First-principles data

formula; case; theory; E(0/−) - E_VBM [eV]; E_CBM - E(0/−) [eV]; E(−/2−) - E_VBM [eV]; E_CBM - E(−/2−) [eV]
stannite Ag2CdGeSe4; cobalt-for-germanium substitution (CoGe); DFT-HSE06; 0.20; 0.67; 0.59; 0.29